DFT results

Formula & Symmetry & Method & Result \\
\hline
CrFeO$_{6}$Sr$_{2}$ & P1 & r²SCAN+U & hole mass (at 22° from the normal to the ab plane) 2.9 m_e; hole mass (at 13° from [1−10]) 6.2 m_e; hole mass (at 4° from [11−1]) 17 m_e \\
BSe$_{6}$Y$_{3}$ & Cmc2$_{1}$ & r²SCAN+rVV10 & hole mass (along a) 0.61 m_e; hole mass (along c) 1.1 m_e; hole mass (along b) 1.2 m_e \\
AgF$_{4}$Pb & I4/mcm & r²SCAN & hole mass (in the ab plane) 3.8 m_e; hole mass (along c) 4.4 m_e \\
SrCuO2(O2) & P-1 & r²SCAN & hole mass (at 38° from the normal to the ac plane) 3.6 m_e; hole mass (at 44° from a) 4.2 m_e; hole mass (at 35° from c) 8.5 m_e \\
Sr2CeInS5 & Cmc21 & r²SCAN+rVV10 & hole mass (along a) 19 m_e \\
I$_{8}$Mn$_{3}$V & R$\bar{3}$m & r²SCAN+U+rVV10 & hole mass (in the ab plane) 1.3 m_e \\
CuLaMgP$_{2}$ & P3m1 & r²SCAN & hole mass (in the ab plane) 0.44 m_e; hole mass (along c) 0.90 m_e \\
AgAsO$_{5}$V & P2$_{1}$/c & r²SCAN+U & hole mass (at 3° from the normal to the bc plane) 3.0 m_e; hole mass (along b) 11 m_e; hole mass (at 3° from c) 20 m_e \\
KAgSn2Br6 & P1 & r²SCAN+rVV10 & hole mass (at 20° from [11−1]) 0.80 m_e; hole mass (at 20° from [1−1−1]) 1.4 m_e; hole mass (at 19° from [101]) 9.4 m_e \\
USnBr6 & P-1 & r²SCAN+rVV10 & hole mass (at 7° from a) 44 m_e \\
Sr2NiH6 & Cmce & r²SCAN & hole mass (along c) 0.46 m_e; hole mass (along b) 0.47 m_e \\
BiWO4F & C2/m & r²SCAN & hole mass (at 19° from a) 1.7 m_e; hole mass (along b) 1.9 m_e; hole mass (at 19° from the normal to the ab plane) 3.2 m_e \\
CaI$_{4}$Sn & C2/m & r²SCAN+rVV10 & hole mass (at 3° from the normal to the ab plane) 0.48 m_e; hole mass (along b) 1.0 m_e; hole mass (at 3° from a) 1.1 m_e \\
H$_{2}$KO$_{4}$P & P$\bar{1}$ & r²SCAN & hole mass (at 2° from [110]) 6.1 m_e; hole mass (at 25° from [1−1−1]) 27 m_e \\
C12H16K2MgN12O16 & C2/m & r²SCAN+rVV10 & hole mass (at 9° from a) 7.4 m_e \\
C$_{14}$H$_{12}$N$_{2}$O & P$\bar{1}$ & r²SCAN+rVV10 & hole mass (at 5° from [111]) 5.2 m_e; hole mass (at 18° from [1−1−1]) 14 m_e; hole mass (at 9° from [01−1]) 34 m_e \\
AlCaNaO$_{7}$Si$_{2}$ & Cmm2 & r²SCAN & hole mass (along c) 2.4 m_e; hole mass (along b) 24 m_e \\
AgF$_{6}$LiZn$_{2}$ & C2/c & r²SCAN & hole mass (at 4° from c) 38 m_e \\
CdCl$_{6}$Cs$_{4}$ & R$\bar{3}$c & r²SCAN+rVV10 & hole mass (in the ab plane) 11 m_e; hole mass (along c) 16 m_e \\
BaNiS$_{3}$U & Cmcm & r²SCAN & hole mass (along a) 1.2 m_e; hole mass (along b) 2.0 m_e; hole mass (along c) 2.6 m_e \\
AsCrO$_{5}$Sr & C2/c & r²SCAN+U & hole mass (along c) 1.2 m_e; hole mass (normal to the bc plane) 22 m_e \\
MnNpO$_{8}$Sc$_{2}$ & Cmmm & r²SCAN & hole mass (along b) 18 m_e; hole mass (along a) 23 m_e; hole mass (along c) 32 m_e \\
InLaSe$_{3}$Zn & Pnma & r²SCAN+rVV10 & hole mass (along b) 0.76 m_e; hole mass (along c) 0.82 m_e; hole mass (along a) 1.3 m_e \\
Rb2WF8 & Imm2 & r²SCAN & hole mass (along c) 27 m_e; hole mass (along b) 46 m_e \\